Simulation summary

crystal	symmetry	case	method	remark	result	measured
Ti2AlN	P63/mmc	neutral titanium vacancy (V_Ti), 32-atom cell, μ_i = μ_i(pure element)	PET-MAD-S 1.6 (machine-learned potential)	-	defect formation energy 3.41 eV	-
MgZnGe2O6	R3	-	WC	-	theoretical widest gap near the Fermi level 2.683 eV; theoretical gap between filled and empty levels 2.683 eV	-
cubic antiperovskite Ca3NSb	-	tin-on-antimony substitution (Sn_Sb), 1-in-7 replacement	GGA-PBE	-	substitution energy 1.48 eV	-
wurtzite ZnS	P63mc	-	revPBE+D3	-	theoretical band gap 2.65 eV	band gap 3.91 eV (2H, 2 K, gap at Gamma)
PbCdSSe	R3m	(11-20) facet, 8.5-Å-thick slab	PBE0@PBE	-	theoretical smallest direct gap 3.329 eV	-
CdZnSSe	P3m1	(11-20) facet, 4.1-Å-thick slab	r²SCAN	doubtful: it includes the strain energy of another functional's geometry	surface energy 0.25 J/m²	-
MgSnGe2O4	-	atomically thin sheet	GGA-PBEsol	-	highest zone-centre vibration of the computed cell 621.4 cm⁻¹	-
SbAsF6	Pm	-	PBE+D3(BJ)	-	theoretical widest gap near the Fermi level 4.712 eV; theoretical gap between filled and empty levels 4.712 eV	-